First-principles data

r2SCAN meta-GGA predicts that Mg3Zn5 (Cmmm) has an avg. Bader charge (Mg) of 1.54 e and an avg. Bader charge (Zn) of -0.92 e.
r²SCAN+U predicts that SrCuAs2O7 (P21/c) has an EFG Vzz (Sr) of 3.39 ×10²¹ V/m², a η of the EFG at Sr of 0.88, an absolute value of eQV_zz/h at the strontium nucleus of 25.0 MHz, a highest Sr NQR frequency of 3.90 MHz, an EFG Vzz (Cu) of -17.4 ×10²¹ V/m² and a η of the EFG at Cu of 0.11.